Formula, Symmetry, System, Theory, Remark, Result, experimental value
Li₄ZnN₂, "R3̄m, No. 166", -, PET-OMat-S (machine-learned potential), -, B0 67 GPa, -
NbRh5, Cmmm, +2.4% biaxial strain in the (001) plane, PET-OMAD-S (machine-learned potential), without LO-TO splitting, top zone-centre optical mode 224 1/cm, -
iron diantimonide, "I4/mcm, No. 140", -, GGA-PBEsol, -, net magnetization 0.65 μB/atom, -
Li₂SrOsO₆, "Fm3̄m, No. 225", -, HSE06, doubtful, harmonic average of the effective mass of holes over crystal directions 2.782 m₀, -
ordered InAs₀.₈Sb₀.₂, "Imm2, No. 44", -, GGA-PBEsol, -, polycrystalline shear modulus in the Voigt-Reuss-Hill approximation 25.10 GPa; Young's modulus E in the Hill approximation 64.94 GPa; ν_VRH 0.293; estimated Vickers hardness (empirical correlation) 3.791 GPa; polycrystalline P-wave velocity 3.908 km/s; polycrystalline shear wave velocity 2.113 km/s, -
InGaO₃, "Cmc2₁, No. 36", +0.75% uniaxial strain along [100], rVV10, -, ΔE vs. the undeformed cell 0.381 meV/atom; axial stress under uniaxial loading (tensile positive) 1.246 GPa, -
Sn₂TaNbO₇, "Cm, No. 8", +1% uniaxial strain along [001], DD-RSH-CAM, -, calculated lowest direct bandgap 3.257 eV, -
carbon, "Fd3̄m, No. 227", -0.5% uniaxial strain along [110], GGA-PBEsol, without LO-TO splitting, top zone-centre optical mode 1323 1/cm, "unstrained C (diamond, Fd-3m): highest zone-centre phonon 1332.3 cm⁻¹ (triply degenerate, only first-order mode, Raman)"
ZnAu₂Al, "P4/mmm, No. 123", on the lattice of MgAu2Al, r²SCAN, -, mean NN distance 2.788 Å; mean distance d_avg of the 8 nearest atoms from the Zn site 2.788 Å, -
Mo₂Cr₃Fe, "R3̄m, No. 166", -1.5% uniaxial strain along [11-20], HSE06, -, "near-Fermi-level density of states (DOS, window half-width ≈ 0.2 eV) 0.703 states/eV per atom; ΔE vs. the undeformed cell 2.105 meV/atom; axial stress under uniaxial loading (tensile positive) -3.696 GPa", -
HfRh₂Cu, "P4/mmm, No. 123", -, r²SCAN, -, formation enthalpy -0.69 eV per atom, -
Mg₄Pt₃AuGa₂, "C2, No. 5", -, r2SCAN+SOC, -, atomic volume 17.7 Å3/atom, -